Within MACE-MPA-0 (machine-learned potential), Zr3Co3Ge2Si in #174 (remark: without LO-TO splitting) is found to have a maximum zone-center phonon frequency (no LO-TO splitting) of 378 cm^-1.
Within PET-OMat-S+D3(BJ) (machine-learned potential), AlGa3N4 in #156 is found to have a formation enthalpy of -0.85 eV atom⁻¹.
Within revPBE+D3(BJ), MgCdS2 in #123 is found to have a volume of 18.6 A^3/atom.
Within GGA-PBEsol, Zr2GeSiO8 in #5 is found to have a theoretical energy band gap of 4.79 eV.
Within GW (G0W0@PBE), InGaP2 in #156 is found to have a theoretical energy band gap of 1.27 eV. In the lab, Ga0.5In0.5P (alloy, F-43m) shows a band gap of 1.85 eV (direct).
La2CrMnS6 in #225 was studied in DFT-LDA, where its magnetization M equals 0.69 μ_B/atom.
TaVO4 in #109 was studied in PET-OMat-S (machine-learned potential), where its volume equals 11.5 A^3/atom.
Within GGA-PBEsol, In2Ga3P2As3 in Imm2 (at 2 GPa) is found to have a reciprocal of the direction-averaged inverse hole effective mass of 0.089 m0.
Within RPBE, Ga3V3As8 in #174 is found to have a theoretical energy band gap of 0.00 eV.
Within SevenNet-l3i5+D3(BJ) (machine-learned potential), Mg3ZnF8 in #47 is found to have a volume of 11.3 A^3/atom.
A nanosheet of SnSe (+1.2% biaxial strain in its plane) was studied in GGA-PBE, where its min. optical phonon freq. at Γ (imag. as negative) equals 47.41 cm^-1.
Within GGA-PBEsol, MgAl3B8 in #69 is found to have a volume of 8.6 A^3/atom.